Computed values

## titanium silicide TiSi2 (Fddd, No. 70), V_TiV_Si, axes labelled so that c > b > a
r2SCAN results
remark: not checked against measurements; a lower path may exist
saddle-point volume minus initial-state volume for a jump along b: -3.1 Å3
harmonic transition state theory (hTST) attempt frequency for jumps along b: 110 THz
modulus of the imaginary phonon frequency at the saddle-point configuration, jump along [010]: 3.1 THz

## intermetallic Al3Y (P6_3/mmc, No. 194), V_AlV_Y
r2SCAN results
remark: not checked against measurements; a lower path may exist
pressure derivative of the migration enthalpy, ∂Hm/∂p, for jumps within the basal plane: 8.3 Å3
in-plane attempt frequency ν* (Vineyard), basal plane: 24 THz
unstable-mode frequency (magnitude) at the saddle point for a jump in the ab plane: 2.6 THz